Calculated properties

LAK on r2SCAN geometries run on a-InGaZnO (In:Ga:Zn = 1:2:1), In atom (neighbours O at 2.10, 2.12, 2.16, 2.19, 2.20 and 2.23 Å; nearest metal Ga at 2.92 Å; 4.33 Å from the defect) at an O vacancy (charge +1; the missing O was bonded to 1 In and 2 Ga; nearest metals In at 1.7 Å, Ga at 2.0 Å, Ga at 2.0 Å, Ga at 3.6 Å and Ga at 3.8 Å) (remark: not checked against measurements; a learned potential made the glass; the isotropic part lacks core polarization; this form is never the stable one in HSE06) finished: a_iso(¹¹⁵In) = 44.6 MHz, smallest-magnitude principal value of the ¹¹⁵In hyperfine tensor = 44.1 MHz, intermediate-magnitude principal value of the ¹¹⁵In hyperfine tensor = 44.4 MHz, ¹¹⁵In hyperfine coupling tensor principal component (largest in magnitude) = 45.2 MHz
DFT-r2SCAN run on amorphous indium-gallium oxide (1:2 In:Ga), In atom (neighbours O at 2.07, 2.09, 2.11, 2.18 and 2.44 Å; nearest metal Ga at 3.12 Å; 2.35 Å from the defect) at an O vacancy (charge +1; the missing O was bonded to 2 In and 1 Ga; nearest metals Ga at 1.7 Å, In at 2.0 Å, In at 2.3 Å, Ga at 3.4 Å and Ga at 3.4 Å) (remark: not checked against measurements; a learned potential made the glass; this method's Ga and In couplings were 30 to 70% too small in two measured radicals; the isotropic part lacks core polarization; this form is never the stable one in HSE06) finished: a_iso(¹¹⁵In) = 96.0 MHz, smallest-magnitude principal value of the ¹¹⁵In hyperfine tensor = 91.0 MHz, intermediate-magnitude principal value of the ¹¹⁵In hyperfine tensor = 93.0 MHz, ¹¹⁵In hyperfine coupling tensor principal component (largest in magnitude) = 103 MHz
HSE06 on r2SCAN geometries run on underdense amorphous InGaZnO4 of density 5.53 g/cm³, In atom (neighbours O at 2.09, 2.13, 2.18, 2.18, 2.19 and 2.19 Å; nearest metal Zn at 2.96 Å; 4.18 Å from the defect) at interstitial H (charge 0; as H on metal; nearest metals Zn at 1.7 Å, Zn at 1.8 Å, Ga at 2.6 Å, Ga at 3.3 Å and Zn at 3.3 Å) (remark: a learned potential made the glass; this method's Ga and In couplings were 30 to 70% too small in two measured radicals; the isotropic part lacks core polarization; this form is never the stable one in HSE06) finished: a_iso(¹¹⁵In) = -86.8 MHz, smallest-magnitude principal value of the ¹¹⁵In hyperfine tensor = -73.9 MHz, intermediate-magnitude principal value of the ¹¹⁵In hyperfine tensor = -91.8 MHz, ¹¹⁵In hyperfine coupling tensor principal component (largest in magnitude) = -94.8 MHz
LAK on r2SCAN geometries run on a-InGaZnO (In:Ga:Zn = 1:3:6), In atom (neighbours O at 2.05, 2.09, 2.14, 2.18 and 2.20 Å; nearest metal Zn at 2.92 Å; 5.15 Å from the defect) at an O vacancy (charge +1; the missing O was bonded to 1 In, 2 Ga and 1 Zn; nearest metals Ga at 1.7 Å, Zn at 2.2 Å, In at 2.6 Å, Ga at 2.8 Å and Ga at 3.1 Å) (remark: not checked against measurements; a learned potential made the glass; the isotropic part lacks core polarization; this form is never the stable one in HSE06) finished: a_iso(¹¹⁵In) = 49.7 MHz, smallest-magnitude principal value of the ¹¹⁵In hyperfine tensor = 47.4 MHz, intermediate-magnitude principal value of the ¹¹⁵In hyperfine tensor = 48.0 MHz, ¹¹⁵In hyperfine coupling tensor principal component (largest in magnitude) = 53.7 MHz
LAK on r2SCAN geometries run on amorphous indium-zinc oxide (5:1 In:Zn), In atom (neighbours O at 2.04, 2.08, 2.08 and 2.17 Å; nearest metal Zn at 3.04 Å; 2.03 Å from the defect) at an O vacancy (charge +1; the missing O was bonded to 3 In; nearest metals In at 1.8 Å, In at 2.0 Å, In at 2.2 Å, In at 3.6 Å and In at 3.6 Å) (remark: not checked against measurements; a learned potential made the glass; the isotropic part lacks core polarization; this form is never the stable one in HSE06) finished: a_iso(¹¹⁵In) = 133 MHz, smallest-magnitude principal value of the ¹¹⁵In hyperfine tensor = 108 MHz, intermediate-magnitude principal value of the ¹¹⁵In hyperfine tensor = 112 MHz, ¹¹⁵In hyperfine coupling tensor principal component (largest in magnitude) = 180 MHz
LAK on r2SCAN geometries run on amorphous In-Ga-Zn oxide (In:Ga:Zn = 3:2:1), In atom (neighbours O at 2.15, 2.15, 2.15 and 2.31 Å; H at 2.19 Å; nearest metal Ga at 2.89 Å; 1.83 Å from the defect) at an O vacancy holding one H (charge 0; as H on metal; the missing O was bonded to 1 In, 2 Ga and 1 Zn; nearest metals In at 1.8 Å, Ga at 2.0 Å, Zn at 2.2 Å, Ga at 2.5 Å and Ga at 3.5 Å) (remark: not checked against measurements; a learned potential made the glass; it may ionize in a larger cell; the isotropic part lacks core polarization; this form is never the stable one in HSE06) finished: a_iso(¹¹⁵In) = 1224 MHz, smallest-magnitude principal value of the ¹¹⁵In hyperfine tensor = 1170 MHz, intermediate-magnitude principal value of the ¹¹⁵In hyperfine tensor = 1178 MHz, ¹¹⁵In hyperfine coupling tensor principal component (largest in magnitude) = 1323 MHz
DFT-r2SCAN run on a-InGaZnO (In:Ga:Zn = 5:1:6), In atom (neighbours O at 2.05, 2.06, 2.08 and 2.11 Å; nearest metal Zn at 3.23 Å; 2.56 Å from the defect) at an O vacancy holding two H (charge +1; as two H on metals; the missing O was bonded to 2 In and 1 Ga; nearest metals Ga at 1.7 Å, In at 2.1 Å, Zn at 3.1 Å, In at 3.3 Å and Zn at 3.3 Å) (remark: a learned potential made the glass; the structure isn't a minimum in HSE06; this method's Ga and In couplings were 30 to 70% too small in two measured radicals; the isotropic part lacks core polarization; this form is never the stable one in HSE06) finished: a_iso(¹¹⁵In) = -58.1 MHz, smallest-magnitude principal value of the ¹¹⁵In hyperfine tensor = -56.5 MHz, intermediate-magnitude principal value of the ¹¹⁵In hyperfine tensor = -58.2 MHz, ¹¹⁵In hyperfine coupling tensor principal component (largest in magnitude) = -59.6 MHz
DFT-r2SCAN run on a-InGaZnO (In:Ga:Zn = 2:1:1), In atom (neighbours O at 2.13, 2.14, 2.15, 2.18, 2.25 and 2.33 Å; nearest metal In at 3.22 Å; 5.32 Å from the defect) at an O vacancy (charge +1; the missing O was bonded to 1 Ga and 2 Zn; nearest metals Ga at 1.8 Å, Zn at 2.0 Å, Zn at 2.8 Å, Zn at 3.0 Å and Zn at 3.3 Å) (remark: not checked against measurements; a learned potential made the glass; this method's Ga and In couplings were 30 to 70% too small in two measured radicals; the isotropic part lacks core polarization; this form is never the stable one in HSE06) finished: a_iso(¹¹⁵In) = 79.6 MHz, smallest-magnitude principal value of the ¹¹⁵In hyperfine tensor = 75.0 MHz, intermediate-magnitude principal value of the ¹¹⁵In hyperfine tensor = 75.7 MHz, ¹¹⁵In hyperfine coupling tensor principal component (largest in magnitude) = 88.0 MHz